First-principles data

| compound | case | method | remark | net QTAIM charge on the adsorbate [e] | change in surface work function after adsorption [eV] | highest-frequency harmonic mode of the adsorbate [1/cm] |
|---|---|---|---|---|---|---|
| CHOH on CH2CHCH2-precovered Ru(0001) (2.9 CH2CHCH2/nm²) | 1.02 nm² surface supercell | rev-vdW-DF2 | an adsorbed state may be short-lived | -0.49 | -0.09 | 3495 |